Calculations on interfacial C occupying an Ge-or-Si site in the C49-TiSi$_{2}$(010)/Si$_{0.5}$Ge$_{0.5}$(001) contact (incorporated dose: 0.81x10^14 at/cm2) with r2SCAN meta-GGA (remark: another sort of site lies lower; an idealized interface; this method failed its lab check) yield an E(solute at interface) − E(solute in bulk Si$_{0.5}$Ge$_{0.5}$) of -0.67 eV, a ΔE$_{seg}$ from C49-TiSi$_{2}$ of -0.64 eV and an electron barrier change due to interface doping, Φ$_{Bn}$(doped) − Φ$_{Bn}$(clean) of 0.00 eV.
Calculations on Ge_Al or Ge_In at the In$_{0.5}$Al$_{0.5}$As/InP(001) interface (incorporated dose: 1.43x10^14 at/cm2) with HSE06 hybrid DFT yield an E(solute at interface) − E(solute in bulk InP) of -0.13 eV, an E(solute at interface) − E(solute in bulk In$_{0.5}$Al$_{0.5}$As) of 0.00 eV and an E(dopant in In$_{0.5}$Al$_{0.5}$As) − E(dopant in InP) of -0.13 eV.
With r2SCAN meta-GGA, we obtain for aluminum substitutional impurity on the silicon site at the interface between Mo(110) and 4H-SiC(0001) (incorporated dose: 1.22x10^14 at/cm2) (remark: the reference site may not be converged; a lone dopant may differ; an idealized interface; this method failed its lab check on Si and Ge) a segregation energy E$_{seg}$ referenced to 4H-SiC bulk (negative = favors interface) of -1.01 eV.
Calculations on substitutional C on the Si site at the NiSi(100)/Si(111) interface (incorporated dose: 1.3x10^14 at/cm2) with HSE06 hybrid DFT (remark: another sort of site lies lower; the contact is strongly strained; an idealized interface; the same calculation in r2SCAN failed its lab check) yield a ΔE$_{seg}$ (bulk Si → interface) of -0.29 eV, an E(solute at interface) − E(solute in bulk NiSi) of -2.61 eV and an E(impurity in NiSi) − E(impurity in Si) of 2.32 eV.
With r2SCAN meta-GGA, we obtain for indium occupying Ge or Si lattice sites at the interface of Si$_{0.75}$Ge$_{0.25}$ on (110)-oriented silicon (incorporated dose: 0.6x10^14 at/cm2) (remark: the alloy is an ordered stand-in) a ΔE$_{seg}$ (bulk Si → interface) of -0.11 eV and an E(solute at interface) − E(solute in bulk Si$_{0.75}$Ge$_{0.25}$) of 0.01 eV.
Calculations on Sn in place of Si at the interface of NiSi(001) on Si(001) (1.12×10¹⁴ per cm²) with HSE06 hybrid DFT (remark: the contact is strongly strained; an idealized interface; the same calculation in r2SCAN failed its lab check) yield a ΔE$_{seg}$ (bulk Si → interface) of -0.66 eV, an E(solute at interface) − E(solute in bulk NiSi) of -1.10 eV and an E(impurity in NiSi) − E(impurity in Si) of 0.44 eV.
With HSE06 hybrid DFT, we obtain for substitutional B on the Si site at the TiSi(111)/Si(001) interface (incorporated dose: 1.12x10^14 at/cm2) (remark: the reference site may not be converged; an idealized interface; the same calculation in r2SCAN failed its lab check) a ΔE$_{seg}$ (bulk Si → interface) of -1.25 eV, an E(solute at interface) − E(solute in bulk TiSi) of -0.65 eV and an E(impurity in TiSi) − E(impurity in Si) of -0.59 eV.
Calculations on substitutional W on the Ni site at the NiSi$_{2}$(110)/Si(110) interface (incorporated dose: 0.8x10^14 at/cm2) with r2SCAN meta-GGA (remark: another sort of site lies lower; a nearly equal site gives another shift; an idealized interface; this method failed its lab check) yield an E(solute at interface) − E(solute in bulk NiSi$_{2}$) of 0.37 eV and an electron barrier change due to interface doping, Φ$_{Bn}$(doped) − Φ$_{Bn}$(clean) of 0.05 eV.
Calculations on Bi replacing Si at the interface between C49-TiSi$_{2}$(131) and Si(111) (incorporated dose: 1.3x10^14 at/cm2) with r2SCAN meta-GGA (remark: the reference site may not be converged; an idealized interface; this method failed its lab check) yield a ΔE$_{seg}$ (bulk Si → interface) of -1.20 eV, a ΔE$_{seg}$ from C49-TiSi$_{2}$ of -2.42 eV and a redistribution energy of the dopant from bulk Si into bulk C49-TiSi$_{2}$ of 1.21 eV.
With r2SCAN meta-GGA, we obtain for substitutional S on the Si site at the MoSi$_{2}$(110)/Si(001) interface (incorporated dose: 0.56x10^14 at/cm2) (remark: an idealized interface; this method failed its lab check) a ΔE$_{seg}$ (bulk Si → interface) of -2.53 eV, an E(solute at interface) − E(solute in bulk MoSi$_{2}$) of -2.61 eV and an electron barrier change due to interface doping, Φ$_{Bn}$(doped) − Φ$_{Bn}$(clean) of -0.11 eV.
Calculations on Co in place of Ni at the interface of NiGe(101) on Ge(111) (0.9×10¹⁴ per cm²) with r2SCAN meta-GGA (remark: an idealized interface; this method failed its lab check) yield an E(solute at interface) − E(solute in bulk NiGe) of -0.14 eV and an electron barrier change due to interface doping, Φ$_{Bn}$(doped) − Φ$_{Bn}$(clean) of 0.01 eV.
With r2SCAN meta-GGA, we obtain for substitutional Se on the Ge site at the GaAs/Ge(001) interface (incorporated dose: 0.78x10^14 at/cm2) a ΔE$_{seg}$ (bulk Ge → interface) of -0.41 eV and a band offset shift (GaAs − Ge) of 0.19 eV.